1. rhodium vanadate [Cm]: r2SCAN volumetric mass density 5.94 g/cc, E_coh 5.41 eV/atom
2. Pb2GaTaO6 [R3]: PBE volumetric mass density 9.71 g/cc, formation energy with respect to competing phases 48 meV/atom, E_coh 5.43 eV/atom
3. antimony(III) oxide [Pnma]: PBE volumetric mass density 4.71 g/cc, formation energy with respect to competing phases 4 meV/atom, E_coh 4.23 eV/atom; vs measured: Sb2O3 (phase not stated): density = 5.6 g/cm³, cohesive energy = 4.14 eV per atom (heats of formation)
4. Au1 F2 Li1 [R3̄m]: r2SCAN volumetric mass density 8.42 g/cc, formation energy with respect to competing phases 22 meV/atom, E_coh 3.68 eV/atom
5. Bi1 Po1 Sm1 [Pnma]: r2SCAN+rVV10 volumetric mass density 9.95 g/cc, formation energy with respect to competing phases 9 meV/atom
6. B4 Ir3 Na2 Pt3 [P6/mmm]: r2SCAN volumetric mass density 12.95 g/cc, E_coh 5.81 eV/atom, Fermi-level density of states 0.25 per eV per atom
7. Ni1 Pt1 V1 [Cmcm]: r2SCAN volumetric mass density 13.11 g/cc, formation energy with respect to competing phases 70 meV/atom, E_coh 5.41 eV/atom, Fermi-level density of states 0.71 per eV per atom
8. Li2BeCO4 [I-4]: r2SCAN volumetric mass density 2.75 g/cc, formation energy with respect to competing phases 149 meV/atom, E_coh 5.36 eV/atom
9. cubic lithium sulphide: r2SCAN volumetric mass density 1.66 g/cc, formation energy with respect to competing phases -798 meV/atom, E_coh 3.55 eV/atom; vs measured: density = 1.66 g/cm³ (given as specific gravity), cohesive energy = 250.8 kcal/mol (antifluorite)
10. alpha-MnS [Fm-3m]: PBE volumetric mass density 4.28 g/cc, formation energy with respect to competing phases 123 meV/atom, E_coh 4.01 eV/atom; vs measured: density = 3990 kg/m³, or 3.99 g/cm³ (298 K), cohesive energy = 4.009 eV per atom (enthalpy of atomisation at 298 K)
11. Bi2 F8 Hg1 [C2/m]: r2SCAN volumetric mass density 8.45 g/cc, E_coh 3.41 eV/atom
12. Ag1 Cs2 Cu1 O2 [C2/m]: r2SCAN volumetric mass density 4.64 g/cc, formation energy with respect to competing phases 16 meV/atom, E_coh 3.26 eV/atom